compound  space group  case  theory  result  experiment
B5C36N5  P1  -  diffusion Monte Carlo on cohesion (with LDA's fixed nodes)  DMC cohesive energy 7.40 eV atom⁻¹  -
TiCoZnSb2  Pm  -  r²SCAN+rVV10  formation energy from the elements -0.4 eV atom⁻¹  -
RhMo2Te4  P1  -  r²SCAN+rVV10  formation energy from the elements -0.3 eV atom⁻¹  -
Ti2SnO4  I41/a  -  r²SCAN+U+rVV10  net magnetization 0.0 μB/atom  -
NaCaFeO2F2  P4/nmm  -  r²SCAN+U  formation energy from the elements -2.7 eV atom⁻¹  -
HfV2Co  R3m  -  r2SCAN  ρ_calc 9.56 g cm⁻³; energy above the convex hull of competing phases 12 meV/atom; E_coh 5.30 eV atom⁻¹; total DOS at the Fermi energy 0.71 per eV per atom  -
LaPtPO  P63/mmc  -  r²SCAN+rVV10  ρ_calc 8.44 g cm⁻³; energy above the convex hull of competing phases 186 meV/atom; E_coh 6.19 eV atom⁻¹; total DOS at the Fermi energy 0.34 per eV per atom  -
Fe2SiO5  I41/amd  -  r²SCAN+U  largest altermagnetic splitting between spin-up and spin-down bands 0.55 eV; mean altermagnetic spin-splitting energy ⟨ΔE⟩ 0.103 eV; energy of the lowest non-altermagnetic order relative to the lowest altermagnetic order 14.6 meV per magnetic atom  -
Ba2LaPaO6  Fm-3m  -  HSE06  calculated bandgap energy 5.0 eV  -
Sr3Al5P  Imm2  -  r2SCAN  ρ_calc 3.14 g cm⁻³; energy above the convex hull of competing phases 121 meV/atom; E_coh 3.39 eV atom⁻¹; total DOS at the Fermi energy 0.22 per eV per atom  -
CsTl3Cd6Te8  P-3m1  (0001) surface  r²SCAN+rVV10  γ_surf 0.3 J/m²  -
Pb5O4  P4/nmm  -  r²SCAN+rVV10  net magnetization 0.0 μB/atom  -
Sc2SiSe5  Imm2  -  r²SCAN+rVV10  atomic volume 24 Å3/atom  -
Co2Sn3Te3  R-3  -  DD-r²SCANH with spin-orbit coupling  calculated bandgap energy 0.9 eV  -
BiCu4O3  C2/m  no spin  r²SCAN+rVV10  atomic volume 13 Å3/atom  -
InGa5N4  C2/m  -  r2SCAN  net magnetization 0.0 μB/atom  -
Mn3RuN  Pm-3m  double counting: fixed, bands: r2scan, kelvin: 600  r²SCAN+DMFT at 600 K with a fixed double counting, paramagnetic  DMFT spectral gap in the paramagnetic state 0.0 eV; largest screened local moment along one axis from paramagnetic DMFT 2.78 Bohr magnetons; largest equal-time local moment ⟨m_z²⟩^(1/2) from dynamical mean-field theory (DMFT) 3.15 Bohr magnetons  -
MgVN2  R-3m  -  PBEsol  rigidity modulus 168 GPa; elastic modulus 403 GPa  -
MgGa2GeN4  Cmc21  -  r2SCAN  formation energy from the elements -0.7 eV atom⁻¹  -
CuZr2N3  R-3m  -  r2SCAN  formation energy from the elements -1.4 eV atom⁻¹  -
Cu3GeO5  P-1  -  HSE06  formation energy from the elements -1.0 eV atom⁻¹  -
Ti2TaO2N3  Cmcm  -  r²SCANh  net magnetization 0.0 μB/atom  -
BeF2  Ia-3d  -  r²SCAN0  formation energy from the elements -3.5 eV atom⁻¹  BeF2 (quartz type, P3121): formation enthalpy = -1026.8 kJ/mol, or -3.5474 eV/atom (298 K)
Pd3B2  Pmn21  NSP calculation  r2SCAN  formation energy from the elements -0.2 eV atom⁻¹  -
hexagonal-diamond Ge  -  -  r2SCAN  incompressibility 71 GPa  Ge (Fd-3m): bulk modulus = 77.2 GPa (isothermal)
GeTeS4  P-1  -  r²SCAN+rVV10  formation energy from the elements -0.1 eV atom⁻¹  -
SrLa  P-3  -  r2SCAN  atomic volume 48 Å3/atom  -
TiPt6In  Fm-3m  -  r2SCAN  atomic volume 16 Å3/atom  -
BiNbO4  Cmc21  -  r2SCAN  ε_elec from r2SCAN 5.45  -
NiZnAsBr  R-3m  -  r²SCAN+rVV10  ρ_calc 5.98 g cm⁻³; energy above the convex hull of competing phases 77 meV/atom; E_coh 3.26 eV atom⁻¹; total DOS at the Fermi energy 0.26 per eV per atom  -
Ga2Ge3Bi5  R-3m  -  r²SCAN+rVV10  calculated bandgap energy 0.0 eV  -
Mn4SiSe2  I4/mmm  -  r2SCAN  atomic volume 21 Å3/atom  -